Simulation summary

tetragonal ErNi₁₀Si₂ (P4/nmm, no. 129) by DFT-r2SCAN → R(450 nm) 59 %, R(550 nm) 61 %, R(633 nm) 61 %, R(650 nm) 61 %
SrYZn10 (Pmmm) by DFT-r2SCAN → R(450 nm) 62 %, R(550 nm) 57 %, R(633 nm) 59 %, R(650 nm) 59 %
cubic Co₄MgTb (F-43m, no. 216) by DFT-r2SCAN → R(450 nm) 55 %, R(550 nm) 62 %, R(633 nm) 66 %, R(650 nm) 67 %
monoclinic Bi₂Pd₃Se (C2/c, no. 15) by DFT-r2SCAN → R(450 nm) 61 %, R(550 nm) 64 %, R(633 nm) 66 %, R(650 nm) 66 %
tetragonal NNiPdSr₂ (P4/mmm, no. 123) by DFT-r2SCAN → R(450 nm) 51 %, R(550 nm) 50 %, R(633 nm) 47 %, R(650 nm) 47 %
tetragonal BaCaMg₂Pd (P4/mmm, no. 123) by DFT-r2SCAN → R(450 nm) 44 %, R(550 nm) 48 %, R(633 nm) 50 %, R(650 nm) 50 %
orthorhombic BeGe₂La (Cmcm, no. 63) by DFT-r2SCAN → R(450 nm) 53 %, R(550 nm) 53 %, R(633 nm) 54 %, R(650 nm) 54 %
monoclinic Al₃Ba₂Zn₂ (C2/m, no. 12) by DFT-r2SCAN → R(450 nm) 50 %, R(550 nm) 48 %, R(633 nm) 48 %, R(650 nm) 49 %
orthorhombic Ni₃PY₂ (Fmmm, no. 69) by DFT-r2SCAN → R(450 nm) 57 %, R(550 nm) 62 %, R(633 nm) 64 %, R(650 nm) 64 %
Cu3TiSe4 (P-43m) by DFT-r2SCAN → R(450 nm) 32 %, R(550 nm) 25 %, R(633 nm) 22 %, R(650 nm) 21 %
NiPdAl (P4/nmm) by DFT-r2SCAN → R(450 nm) 49 %, R(550 nm) 50 %, R(633 nm) 54 %, R(650 nm) 54 %
tetragonal Ca₂Pd₄Sb₃Zn (P-4m2, no. 115) by DFT-r2SCAN → R(450 nm) 40 %, R(550 nm) 52 %, R(633 nm) 58 %, R(650 nm) 59 %
hexagonal NiSb₃Zr₅ (P6₃/mcm, no. 193) by DFT-r2SCAN → R(450 nm) 44 %, R(550 nm) 48 %, R(633 nm) 51 %, R(650 nm) 50 %
orthorhombic AgPt₂Y₃ (Cmmm, no. 65) by DFT-r2SCAN → R(450 nm) 27 %, R(550 nm) 48 %, R(633 nm) 51 %, R(650 nm) 51 %
tetragonal AsNbPd₅ (P4/mmm, no. 123) by DFT-r2SCAN → R(450 nm) 56 %, R(550 nm) 56 %, R(633 nm) 62 %, R(650 nm) 63 %
rhombohedral Al₆AuDy₂Si₄ (R-3m, no. 166) by DFT-r2SCAN → R(450 nm) 48 %, R(550 nm) 49 %, R(633 nm) 51 %, R(650 nm) 51 %